DFT results

r2SCAN+rVV10 predicts that LaRhBi2 (P4/nmm) has an electronic density of states N(EF) with SO coupling of 0.54 per eV per atom.
r²SCAN predicts that ordered Mg0.5Zn0.5Pt (P4/mmm) has an electronic density of states N(EF) with SO coupling of 0.22 per eV per atom and an atomisation energy per atom including spin-orbit effects of 4.11 eV per atom.
r²SCAN gives Hf3Pd2N (Cmmm) an electronic density of states N(EF) with SO coupling of 0.64 per eV per atom.
r²SCAN predicts that Y2FePt9 (P4/mmm) has an electronic density of states N(EF) with SO coupling of 0.64 per eV per atom and an atomisation energy per atom including spin-orbit effects of 5.67 eV per atom.